Simulation summary

## RbMgPuCl6 (P-31c)
r2SCAN+rVV10 results
shortest Mg–Cl distance: 2.51 Å
shortest Pu–Cl distance: 2.73 Å
shortest Rb–Cl distance: 3.23 Å

## MgTe (P63/mmc)
r2SCAN+rVV10 results
elastic constant C$_{11}$: 92.4 GPa
elastic constant C$_{12}$: 34.3 GPa
elastic constant C$_{13}$: 28.3 GPa
elastic constant C$_{33}$: 99.7 GPa
elastic constant C$_{44}$: 27.6 GPa

## K$_{3}$Dy$_{2}$YO$_{6}$ (C2/m, no. 12)
DFT-r2SCAN results
enthalpy of formation: -3.0 eV per atom

## ScHfTe$_{4}$ (P2/m, no. 10)
r2SCAN+rVV10 results
V/N: 30 A^3/atom

## Rb$_{4}$K$_{2}$Fe$_{2}$O$_{5}$ (C2/m, no. 12)
r2SCAN+U results
effective mass of holes at 15° to the bc-plane normal: 27 m0

## Zr$_{2}$NbIn (P4/mmm, no. 123)
DFT-r2SCAN results
density of states at the Fermi energy: 0.87 per eV per atom

## Ba$_{4}$Mo$_{3}$O$_{10}$ (C2/m, no. 12)
r2SCAN+U results
bulk modulus K: 146 GPa

## Na$_{2}$SrI$_{2}$Br$_{2}$ (C2/m, no. 12)
r2SCAN+rVV10 results
electric field gradient (EFG) V$_{zz}$ at sodium nuclei: -0.29 ×10²¹ V/m²
(V$_{xx}$ − V$_{yy}$)/V$_{zz}$ at the Na site: 0.36
Na quadrupolar coupling constant C$_{Q}$ (absolute value): 0.731 MHz
Na NQR frequency ν$_{NQR}$ (highest line): 0.373 MHz
electric field gradient (EFG) V$_{zz}$ at strontium nuclei: -3.07 ×10²¹ V/m²
(V$_{xx}$ − V$_{yy}$)/V$_{zz}$ at the Sr site: 0.43